DFT results

compound	space group	functional	result
ScMn2Si2	Pbcm	r2SCAN meta-GGA	Sc 3d orbital occupancy per atom 2.0; occupied Sc 3d band center relative to the Fermi level -2.28 eV; Mn 3d orbital occupancy per atom 5.9; occupied Mn 3d band center relative to the Fermi level -2.42 eV; Si 3p orbital occupancy per atom 3.1; occupied Si 3p band center relative to the Fermi level -3.63 eV
AgInHfS3	Cmcm	r2SCAN meta-GGA	Ag 4d orbital occupancy per atom 9.8; centre of gravity of the occupied Ag 4d states with respect to the top of the valence band -3.91 eV; In 5s orbital occupancy per atom 1.4; centre of gravity of the occupied In 5s states with respect to the top of the valence band -4.05 eV; In 5p orbital occupancy per atom 1.5; Hf 5d orbital occupancy per atom 2.6
Cu2AuGaSe4	I-42m	r2SCAN meta-GGA	Ga 4p orbital occupancy per atom 1.7; Se 4p orbital occupancy per atom 4.6; occupied Se 4p band center relative to the Fermi level -3.38 eV
V2Ru5P	Pbam	r2SCAN meta-GGA	V 3d orbital occupancy per atom 3.7; occupied V 3d band center relative to the Fermi level -2.77 eV; Ru 4d orbital occupancy per atom 7.3; occupied Ru 4d band center relative to the Fermi level -3.16 eV; P 3p orbital occupancy per atom 3.4; occupied P 3p band center relative to the Fermi level -5.80 eV
Co6Ni5Rh	Cmmm	r2SCAN meta-GGA	Co 3d orbital occupancy per atom 7.7; occupied Co 3d band center relative to the Fermi level -2.99 eV; Ni 3d orbital occupancy per atom 8.8; occupied Ni 3d band center relative to the Fermi level -2.35 eV; Rh 4d orbital occupancy per atom 8.4; occupied Rh 4d band center relative to the Fermi level -3.26 eV
SrPd5As2	Immm	r2SCAN meta-GGA	Pd 4d orbital occupancy per atom 9.3; occupied Pd 4d band center relative to the Fermi level -3.03 eV; As 4s orbital occupancy per atom 1.6; occupied As 4s band center relative to the Fermi level -11.99 eV; As 4p orbital occupancy per atom 3.7; occupied As 4p band center relative to the Fermi level -4.40 eV
TaNi14Si	P4/mmm	r2SCAN meta-GGA	Ta 5d orbital occupancy per atom 4.1; occupied Ta 5d band center relative to the Fermi level -3.69 eV; Ni 3d orbital occupancy per atom 8.8; occupied Ni 3d band center relative to the Fermi level -2.25 eV; Si 3p orbital occupancy per atom 3.1; occupied Si 3p band center relative to the Fermi level -5.09 eV
Zr2Co3	Fdd2	r2SCAN meta-GGA	Zr 4d orbital occupancy per atom 3.1; occupied Zr 4d band center relative to the Fermi level -2.26 eV; Co 3d orbital occupancy per atom 7.8; occupied Co 3d band center relative to the Fermi level -2.38 eV
RbPu4O12	P-1	r²SCAN+U	O 2p orbital occupancy per atom 4.4; centre of gravity of the occupied O 2p states with respect to the top of the valence band -3.13 eV
Rb2As2P	Fmmm	r²SCAN+rVV10	P 3p orbital occupancy per atom 3.8; centre of gravity of the occupied P 3p states with respect to the top of the valence band -3.05 eV
CoNiGa2	P4/mmm	r2SCAN meta-GGA	Ga 4p orbital occupancy per atom 2.4; occupied Ga 4p band center relative to the Fermi level -4.72 eV
LaNpCl6	P-6	r²SCAN+U	Cl 3p orbital occupancy per atom 5.4; centre of gravity of the occupied Cl 3p states with respect to the top of the valence band -2.95 eV
Zr2Rh4Pd2B	I4/mmm	r2SCAN meta-GGA	Zr 4d orbital occupancy per atom 2.8; occupied Zr 4d band center relative to the Fermi level -2.94 eV; Rh 4d orbital occupancy per atom 8.3; occupied Rh 4d band center relative to the Fermi level -2.62 eV; Pd 4d orbital occupancy per atom 9.2; occupied Pd 4d band center relative to the Fermi level -3.63 eV
C3H6N6O	P21/c	r²SCAN+rVV10	N 2p orbital occupancy per atom 2.9; centre of gravity of the occupied N 2p states with respect to the top of the valence band -4.37 eV
CoFeRhSe4	P4122	r2SCAN meta-GGA	Co 3d orbital occupancy per atom 7.7; centre of gravity of the occupied Co 3d states with respect to the top of the valence band -1.94 eV; Fe 3d orbital occupancy per atom 6.5; centre of gravity of the occupied Fe 3d states with respect to the top of the valence band -3.14 eV; Rh 4d orbital occupancy per atom 8.0; centre of gravity of the occupied Rh 4d states with respect to the top of the valence band -2.84 eV
ordered Ba3PI1.5Cl0.5	C2/m	r²SCAN+rVV10	Cl 3p orbital occupancy per atom 5.8; occupied Cl 3p band center relative to the Fermi level -6.78 eV
VIr4Ga3	I4/mmm	r2SCAN meta-GGA	V 3d orbital occupancy per atom 3.7; occupied V 3d band center relative to the Fermi level -3.06 eV; Ir 5d orbital occupancy per atom 8.0; occupied Ir 5d band center relative to the Fermi level -3.40 eV; Ga 4s orbital occupancy per atom 1.0; occupied Ga 4s band center relative to the Fermi level -8.42 eV
ordered Hf0.5Zr0.5RhBi	Pm	r2SCAN meta-GGA	Hf 5d orbital occupancy per atom 2.9; centre of gravity of the occupied Hf 5d states with respect to the top of the valence band -2.29 eV; Zr 4d orbital occupancy per atom 2.9; centre of gravity of the occupied Zr 4d states with respect to the top of the valence band -2.16 eV; Rh 4d orbital occupancy per atom 8.4; centre of gravity of the occupied Rh 4d states with respect to the top of the valence band -2.76 eV
La6SnAs2Te3	C2/m	r²SCAN+rVV10	La 5d orbital occupancy per atom 2.0; La 4f orbital occupancy per atom 0.2; occupied La 4f band center relative to the Fermi level -2.07 eV; Sn 5s orbital occupancy per atom 1.3; occupied Sn 5s band center relative to the Fermi level -6.84 eV; Sn 5p orbital occupancy per atom 3.0
TlScSn2Cl8	P-1	r²SCAN+rVV10	Tl 6s orbital occupancy per atom 2.0; centre of gravity of the occupied Tl 6s states with respect to the top of the valence band -3.14 eV; Tl 6p orbital occupancy per atom 0.7; Sc 3d orbital occupancy per atom 1.5; Sn 5s orbital occupancy per atom 1.9; centre of gravity of the occupied Sn 5s states with respect to the top of the valence band -4.37 eV
C17H10Br2F2N6	P21/m	r²SCAN+rVV10	Br 4p orbital occupancy per atom 5.0; centre of gravity of the occupied Br 4p states with respect to the top of the valence band -2.48 eV; F 2p orbital occupancy per atom 5.1; centre of gravity of the occupied F 2p states with respect to the top of the valence band -7.40 eV
Hf2ZnAl5	Pbam	r2SCAN meta-GGA	Hf 5d orbital occupancy per atom 3.7; occupied Hf 5d band center relative to the Fermi level -2.84 eV; Zn 3d orbital occupancy per atom 9.9; occupied Zn 3d band center relative to the Fermi level -8.00 eV; Al 3p orbital occupancy per atom 2.2; occupied Al 3p band center relative to the Fermi level -4.17 eV
La2PdPt3Al4	P-4m2	r2SCAN meta-GGA	La 5d orbital occupancy per atom 2.1; occupied La 5d band center relative to the Fermi level -2.59 eV; La 4f orbital occupancy per atom 0.2; occupied La 4f band center relative to the Fermi level -2.11 eV; Pd 4d orbital occupancy per atom 9.3; occupied Pd 4d band center relative to the Fermi level -3.64 eV
Y2CoSn6	Cmmm	r2SCAN meta-GGA	Sn 5p orbital occupancy per atom 2.7; occupied Sn 5p band center relative to the Fermi level -2.93 eV